DFT results

Mg2HfB6 in P6/mmm by r2SCAN → intrinsic resistivity at 300 K 10 micro-ohm cm
ScZrP₂ in P6₃/mmc, No. 194 by r2SCAN → V/N 19 Å^3/atom
PtAl4 in Cmmm by r2SCAN → theoretical density 6.00 g/cm^3, signed distance to the hull of all other phases (positive above) 88 meV atom⁻¹, cohesive energy 4.51 eV per atom, DOS(EF) 0.29 per eV per atom
V₆NiSi in Pm3̄, No. 200 by r2SCAN → V/N 13 Å^3/atom
(010)-oriented alpha-sodium vanadium trioxide surface by r2SCAN → γ_surf 0.4 J/m2
Be₃I₄Br₂ in I4̄2d, No. 122 by HSE06+D3 → calculated minimum direct band gap 4.96 eV, theoretical density 4.56 g/cm^3, signed distance to the hull of all other phases (positive above) 12 meV atom⁻¹
Mg₂Zn₃O₈H₈Br₆ in P1̄, No. 2 by r2SCAN+rVV10 → calculated Kane parameter Ep for the transition across the lowest direct bandgap 0.14 eV
scandium orthoaluminate in Pbcn, No. 60 by r2SCAN → net magnetic moment μ 0.0 μB per atom
In2GeO2N2 in Imma by r2SCAN+rVV10 → modulus of elasticity in shear 92 GPa, modulus of elasticity 238 GPa
AlBN₂ in I4̄2d, No. 122 by r2SCAN → V/N 8 Å^3/atom
CaPdO₃ in Cmcm, No. 63 by HSE06 → calculated minimum direct band gap 2.51 eV
Al₅SiO₂N₅ in P6₃mc, No. 186 by r2SCAN → bulk modulus 225 GPa